Crystal; Symmetry; Case; Method; Remark; Result
(112̄0)-oriented CuCo₃ surface; R3̄m, No. 166; thickness t = 7.4 Å; r2SCAN+rVV10; -; workfunction 4.55 eV
Co2Ni2InSb; P-6m2; (11-20) surface, 8.5 Å film; HSE; "not the ground state; doubtful"; workfunction 4.49 eV
In₂MgSeSTe₂; P1, No. 1; -; r²SCAN; -; conduction-band effective mass 0.20 m0
SrZn2Ge2; P4/nmm; -; LDA; doubtful: it includes the strain energy of another functional's geometry; ΔH_f -0.40 eV per atom
SnPb₂MgSe₄; C2/m, No. 12; -; GGA-PBEsol; -; V/N 25.9 Å3/atom
BaPdAg2; R-3m; -; PET-MAD-S 1.6 (machine-learned potential); -; V/N 25.7 Å3/atom
ordered W₀.₂₅Mo₀.₇₅SeTe; Pmm2, No. 25; In atom occupying a Mo lattice site (InMo) (site 3 of 3), 1 out of 6; r2SCAN+rVV10; -; ΔE_sub 3.61 eV
RuNiCaGe₂; I4̄m2, No. 119; Mo atom occupying a Ru lattice site (MoRu), 1 out of 5; HSE; -; density of states N(E) averaged over approximately E_F ± 0.4 eV 0.288 states/eV per atom
AlAgZr₂; P4/mmm, No. 123; neutral vacant Al site (VAl), 32-atom supercell, referenced to the pure elements; PET-OMAD-S (machine-learned potential); -; formation enthalpy 2.72 eV
Rh2CuAl; P4/mmm; neutral Al-on-Rh antisite, 32-atom cell, from the pure elements; r2SCAN+SOC; doubtful: it includes the strain energy of another functional's geometry; formation enthalpy -0.41 eV
(001)-oriented ScLiSi₂O₆ pyroxene surface; C2/c, No. 15; thickness t = 10.1 Å; GGA-PBEsol; -; surface formation energy 1.29 J m-2
Mo2S3Te; P-3m1; Se substituting for Te, 1 in 6; HSE12; -; "calculated width of the largest electronic gap close to E_F 0.882 eV; calculated E_gap (HOMO-LUMO) 0.882 eV"